First-principles data

When Cu2MgZrO4 (C2/m) is calculated with r2SCAN, the density is 5.05 g/cm³, the energy above competing phases is 64 meV/atom and the cohesive energy is 5.59 eV/atom.
We ran r2SCAN on PbSb₂S₄ (#62) and found that its density is 5.51 g/cm³, its energy above competing phases is 59 meV/atom and its cohesive energy is 3.16 eV/atom. Measurements on PbSb2S4 (zinckenite, P63) find a density of 5.16 g/cm³ (natural mineral, specific gravity).